We ran r2SCAN + Landauer transport on the bcc Mo Σ9 (221)[1-10] symmetrical tilt grain boundary containing P (substitutional at Mo site, 1.12 solute atoms/nm²) (remark: this method missed its lab check on pure metals' clean boundaries; may not be converged) and found that its additional specific resistance due to the solute is -0.043 fΩ m², its area-normalized resistance is 0.851 fΩ m², its average electron reflection coefficient is 50.4 % and its area-normalized Landauer conductance is 0.5929 ×10¹⁵ S/m². We ran r2SCAN + Landauer transport on Co substituting for Al at the Σ3 (111)[1-10] symmetric tilt grain boundary in CsCl-type RuAl (solute coverage of 3.24 nm⁻²) (remark: this method missed its lab check on pure metals' clean boundaries; what a magnetic solute adds depends strongly on the functional; the functionals differ on the solute's moment; may not be converged) and found that its additional specific resistance due to the solute is 0.58 fΩ m², its area-normalized resistance is 2.08 fΩ m², its average electron reflection coefficient is 74.3 % and its area-normalized Landauer conductance is 0.3570 ×10¹⁵ S/m². We ran r2SCAN + Landauer transport on P at the Σ9 symmetric tilt GB in fcc Rh with boundary plane (221) and tilt axis [1-10] (interstitial segregant, 2.31 atoms/nm² of boundary) (remark: this method missed its lab check on pure metals' clean boundaries; may not be converged) and found that its additional specific resistance due to the solute is 0.078 fΩ m², its area-normalized resistance is 0.482 fΩ m², its average electron reflection coefficient is 52.1 % and its area-normalized Landauer conductance is 1.080 ×10¹⁵ S/m². When S at the Σ3 (111)[1-10] symmetric tilt grain boundary (coherent twin) in fcc Ir (substituting for Ir, 3.12 solute atoms per nm²) is calculated with PBEsol+SOC + Landauer transport (remark: the same calculation in r2SCAN missed its lab check on pure metals' clean boundaries; may not be converged), the additional specific resistance due to the solute is 0.301 fΩ m², the area-normalized resistance is 0.438 fΩ m², the average electron reflection coefficient is 44.3 % and the area-normalized Landauer conductance is 1.010 ×10¹⁵ S/m². We ran LAK + Landauer transport on a CsCl-type NiAl bicrystal with Cl-for-Al substitution at its Σ5 (210)[001] symmetric tilt boundary (solute coverage of 2.73 nm⁻²) (remark: the same calculation in r2SCAN missed its lab check on pure metals' clean boundaries; may not be converged) and found that its additional specific resistance due to the solute is 0.143 fΩ m², its area-normalized resistance is 0.994 fΩ m², its average electron reflection coefficient is 50.2 % and its area-normalized Landauer conductance is 0.5049 ×10¹⁵ S/m². We ran r2SCAN + Landauer transport on H at the symmetric (11-21)[1-100] tilt GB in Ru (hcp) (interstitial segregant, 4.77 atoms/nm² of boundary) (remark: this method missed its lab check on pure metals' clean boundaries; the solute hardly binds there; the solute's site lies off the boundary plane) and found that its additional specific resistance due to the solute is 0.048 fΩ m², its area-normalized resistance is 0.443 fΩ m², its average electron reflection coefficient is 41.0 % and its area-normalized Landauer conductance is 0.9256 ×10¹⁵ S/m². When carbon interstitial at the Σ75 asymmetric grain boundary (3 -4 0)/(2 -11 10) in face-centered cubic copper, misorientation angle 52.2° (stability rank 50 (of 70 sites, from the most stable down) by ML interatomic potential, 1.04 solute atoms per nm² of area) is calculated with LAK + Landauer transport (remark: the same calculation in r2SCAN missed its lab check on pure metals' clean boundaries), the additional specific resistance due to the solute is 0.111 fΩ m², the area-normalized resistance is 0.313 fΩ m², the average electron reflection coefficient is 26.7 % and the area-normalized Landauer conductance is 0.8544 ×10¹⁵ S/m². We ran LAK + Landauer transport on O at the Σ3(111)[1-10] symmetric tilt CTB of fcc Al (interstitial segregant, 7.24 atoms/nm² of boundary) (remark: the same calculation in r2SCAN missed its lab check on pure metals' clean boundaries; the solute hardly binds there; the solute's site lies off the boundary plane; may not be converged) and found that its additional specific resistance due to the solute is 0.719 fΩ m², its area-normalized resistance is 0.853 fΩ m², its average electron reflection coefficient is 53.9 % and its area-normalized Landauer conductance is 0.6313 ×10¹⁵ S/m².